DFT results

Formula  Space group  System  Method  Remark  Surface energy [J/m2]
Mo2IrCo (110)  No. 123  3.8 Å thick film  r2SCAN  -  3.04
Mg2YAs2 (11-20)  No. 164  10.7 Å thick film  r2SCAN  -  0.93
SrPdAgSi2 (100)  No. 119  8.7 Å thick film  PET-OMat-S (machine-learned potential)  -  0.83
Zr3Se4  C2/m  (110) surface, 10.4 Å film  vdW-DF3-opt2  doubtful: it includes the strain energy of another functional's geometry  0.97
TiV4Pt5 (110)  No. 123  3.8 Å thick film  HSE06  doubtful: it includes the strain energy of another functional's geometry  2.52
Pd8Al2Sb (100)  No. 12  6.6 Å thick film  r²SCAN+SOC  doubtful: it includes the strain energy of another functional's geometry  1.74
CuGa2Te4  I-42m  (101) surface, 10.3 Å film  PET-OMAD-S (machine-learned potential)  -  0.42
D019 Fe3Ga  P63/mmc  (10-10) surface, 13.2 Å film  HSE06  doubtful: it includes the strain energy of another functional's geometry  1.54
CaZnP (001)  No. 12  12.5 Å thick film  HSEsol  doubtful: it includes the strain energy of another functional's geometry  0.56
Ta3NbMn2  P4/mmm  (110) surface, 8.7 Å film  HSE06  doubtful: it includes the strain energy of another functional's geometry  3.12
CrAl3 (0001)  No. 194  6.8 Å thick film  LDA  -  1.20
Y2SiSe (10-10)  No. 166  3.5 Å thick film  PET-OMat-S (machine-learned potential)  -  1.22